Crystal, Space group, Case, Method, Average binding energy of interstitial Li [eV], Average Li intercalation voltage [V], ΔV/V_0 on Li insertion [%], Number of Li atoms inserted per formula unit, Energy above the convex hull of competing phases when fully loaded with lithium [meV per atom]
ζ-V₂O₅, C2/m, element: Li, DFT (r2SCAN), 3.81, 3.81, -1.0, 0.33, 8